First-principles data

revPBE run on Pd6GeSi2 (P-6) finished: theoretical energy band gap = 0.00 eV
MACE-MPA-0+D3(BJ) (machine-learned potential) run on monoclinic LiInBr2I2 (No. 10) finished: K_0 = 18 GPa
rev-vdW-DF2 run on W2S3Te (Imm2), -0.5% uniaxial strain along [100] finished: V/N = 20.3 Å3/atom
SevenNet-l3i5+D3(BJ) (machine-learned potential) run on MgZnHgTe3 (Imm2), -1% biaxial strain in the (001) plane finished: V/N = 32.0 Å3/atom
GFN1-xTB (tight binding) run on zinc-blende SiGe finished: polycrystalline shear modulus in the Voigt-Reuss-Hill approximation = 39.29 GPa, Hill-averaged Young's modulus = 100.6 GPa, total energy with respect to the Cm structure = 11.32 meV/atom
MACE-MPA-0+D3(BJ) (machine-learned potential) run on monoclinic ZrHfO4 (No. 14), -2.25% [001] uniaxial strain, lateral dimensions fixed finished: strain energy = 6.445 meV/atom, σ (uniaxial, tension positive) = -7.147 GPa
r2SCAN run on trigonal Ta3Nb3C4 (No. 156) finished: V/N = 13.3 Å3/atom
PBEsol run on RbFe2Bi2 (I4/mmm), spins alternating (110) planes finished: density ρ = 8.210 g/cm^3, average nearest-neighbor distance = 2.827 Å
PBE run on trigonal Cd2ZnS2Se (No. 156) finished: E_f = -0.63 eV atom⁻¹
PBEsol run on monoclinic SnSi3O8 (No. 12), +2% biaxial strain in (010), no Poisson relaxation finished: static dielectric constant κ = 17.8
PBEsol run on hexagonal Ti2Fe3Ga (No. 194), cell parameters taken from Zr2Fe3Ga (remark: doubtful) finished: net magnetic moment μ = 0.58 Bohr magnetons per atom
LDA run on GaAlPSb (Pmm2) finished: lowest optical phonon frequency at Γ (imaginary shown as negative) = 74.06 cm-1
r2SCAN run on La2ScAlO6 (C2/m), +3% biaxial strain in the (100) plane, other dimensions held finished: hole effective mass (harmonic mean over directions) = 1.559 m_e, strain energy = 27.51 meV/atom, average of the two in-plane principal stresses (tension taken as positive) = 11.72 GPa
PET-OMat-S (machine-learned potential) run on wurtzite AlSb (P63mc) finished: polycrystalline shear modulus in the Voigt-Reuss-Hill approximation = 28.14 GPa, Hill-averaged Young's modulus = 70.38 GPa, c11 = 87.93 GPa, c12 = 31.87 GPa, c13 = 21.60 GPa, c33 = 97.11 GPa; vs experiment: AlSb (F-43m): Young's modulus 83 GPa (polycrystal, 298 K); AlSb (zincblende, F-43m): shear modulus 31.1 GPa (isotropic polycrystal average)
PBE run on MgZn2Te3 (P3m1) finished: V/N = 31.1 Å3/atom
PBE run on MoP (P-6m2), -1.6% biaxial strain in the (0001) plane finished: lowest optical phonon frequency at Γ (imaginary shown as negative) = 404.4 cm-1